With rev-vdW-DF2, we obtain for Co(iPr-dad)2 adsorbed on Si-terminated CoSi2(111) precovered with 16.1 Si per nm² (1.49 nm² cell, iPr-dad: 1,4-diisopropyl-1,4-diazabutadiene) a d_min(C–Si), adsorbate C to surface Si of 2.05 Å, a maximum C–C bond distance in the adsorbate of 1.53 Å, a d_max(Co-N) within the adsorbate of 1.93 Å and a d_max(C-N) within the adsorbate of 1.48 Å.